We ran hybrid DFT (HSE06) on vacant O site near the boundary between non-crystalline Al2O3 and non-crystalline InGaZn4O7 (0.7 Å into the amorphous Al2O3 from interface 1, at a site bonded to 2 Al + 1 Zn) (remark: one site in one model; one charge is only metastable; includes a wider rearrangement of the stack; this method missed its lab check; includes rebonding) and found that its vertical level above valence band of amorphous InGaZn4O7 (charge 0 to +1) is 1.19 eV, its relaxation energy after the vertical transition (charge 0 to +1) is 1.29 eV and its mass-weighted displacement ΔQ between the charge states (+1/0) is 4.3 amu^½ Å.